First-principles data

compound; space group; system; theory; remark; result
Cu3In2GaO6; C2/m, #12; -; DFT-PBEsol; doubtful; harmonic average of the effective mass of holes over crystal directions 2.793 m₀
HfTi2CN2; I4mm, #107; -; MACE-MPA-0 (machine-learned potential); without LO-TO splitting; highest phonon wavenumber at q = 0 (without LO–TO splitting) 633 cm⁻¹
Zr2CN; C2/m; +1.2% biaxial strain in the (001) plane; DFT-PBE; -; "a 11.05 angstrom; b-axis lattice constant 3.333 angstrom; cell length c 5.667 angstrom; density 6.740 g/cm³; ⟨dNN⟩ 2.321 angstrom; minimum first-shell distance around Zr 2.321 angstrom"
ScInN2; R-3m; -; DFT-r2SCAN; -; theoretical minimum direct band gap 3.016 eV
Zn2SSe; Cm; -; MS2; -; theoretical minimum direct band gap 2.063 eV
WMoGe2Si2; Cmmm, #65; +2.25% [100]/[010] shear strain; DFT-PBE; -; "⟨dNN⟩ 2.635 angstrom; minimum first-shell distance around Mo 2.641 angstrom; longest Mo bond length in the first coordination shell 2.740 angstrom"
MnNi2Cu; Cmmm, #65; [100] axis strained uniaxially by -0.5%; PET-OMat-S (machine-learned potential); doubtful: it relaxed to a cell whose proportions differ from the given one's by over 8%; "energy relative to the unstrained structure 0.168 meV atom⁻¹; uniaxial stress σ (positive in tension) -0.883 GPa"
Pd3PtAl3Ge; R3; -; PET-OMAD-S (machine-learned potential); -; cell volume per atom 14.4 Å^3/atom